DFT results

- LaPd2Ga3 in P6/mmm, (11-20) surface: r2SCAN surface energy per unit area 1.17 J/m²
- Mn2CrSbO6 in P21/c: r2SCAN+U E_f -2.00 eV/atom
- Sr4TmO(BO3)3 in Cm: G0W0 from r2SCAN (remark: 4f levels left out) computed G₀W₀ gap 6.97 eV
- MnCuGa in P63/mmc, (11-20) surface, slab: large: RPBE O adsorption energy (RPBE) -0.407 eV